Computed values

Li<sub>2</sub>TaNbO<sub>6</sub> (R-3) (+2% (0001) biaxial strain, out-of-plane dimension fixed) was studied in DFT-PBEsol, where its ⟨d<sub>NN</sub>⟩ equals 2.007 angstrom, its shortest Li–X distance (X in the first shell) equals 2.070 angstrom and its d<sub>max</sub> from Li to its first coordination shell equals 2.070 angstrom.
Within r²SCAN+D3(BJ), orthorhombic Bi1 Ir2 Nb1 S8 (Pmn21, No. 31) (biaxial ε_∥ = +2%, (001) plane) is found to have a total energy per atom referenced to zero strain of 10.09 meV atom⁻¹ and a mean in-plane normal stress in the tension-positive convention of 3.833 GPa.
Within MACE-MPA-0 (machine-learned potential), Ba2TiNbO6 (P4/mmm) (remark: without LO-TO splitting) is found to have a top zone-centre optical mode of 463 cm⁻¹.
Y<sub>2</sub>VCrO<sub>6</sub> (P4/mmm) was studied in SevenNet-0 (machine-learned potential) (remark: without LO-TO splitting), where its top zone-centre optical mode equals 750 cm⁻¹.
Experimentally, CuSe (α, P63/mmc) has a formation enthalpy of -39.5 kJ/mol, or -0.2047 eV/atom (298 K). CuSe (P4/nmm) was studied in MACE-MPA-0 (machine-learned potential) (remark: doubtful: it includes the strain energy of another functional's geometry), where its ΔH<sub>f</sub> equals -0.06 eV/atom.
Within MACE-MPA-0 (machine-learned potential), AlNbTe<sub>2</sub> (P-3m1) (remark: without LO-TO splitting) is found to have a top zone-centre optical mode of 205 cm⁻¹.
Within DFT-r2SCAN, HfMoCN (P3m1) (-1.2% biaxial strain in the (0001) plane) is found to have a V/N of 11.4 A^3/atom.
Within DFT-PBE, Cu<sub>2</sub>MgSiO<sub>4</sub> (P-3m1) is found to have an a of 2.950 angstrom, a unit-cell parameter c of 11.67 angstrom, a mass per unit volume of 4.599 g cm⁻³, a ⟨d<sub>NN</sub>⟩ of 1.858 angstrom, a shortest Si–X distance (X in the first shell) of 1.918 angstrom and a d<sub>max</sub> from Si to its first coordination shell of 1.918 angstrom.
h-MgO (-2.4% (11-20) biaxial strain, out-of-plane dimension fixed) was studied in PET-OMat-S (machine-learned potential), where its total energy per atom referenced to zero strain equals 12.34 meV atom⁻¹ and its mean in-plane normal stress in the tension-positive convention equals -7.612 GPa.
GdPd<sub>3</sub> (Pm-3m) (+0.8% biaxial strain parallel to (110)) was studied in DFT-PBEsol (remark: doubtful), where its DOS near E<sub>F</sub> (about ±0.2 eV) equals 0.442 states/eV per atom and its electron spin polarization in an energy window around E<sub>F</sub> equals -2.70 %.
Within DFT-r2SCAN, K2TaSbO6 (P4/mmm) (remark: without LO-TO splitting) is found to have a top zone-centre optical mode of 822 cm⁻¹.
Within DFT-PBEsol, Ca5OSe4 (I4/mmm) is found to have a calculated lowest direct bandgap of 1.661 eV.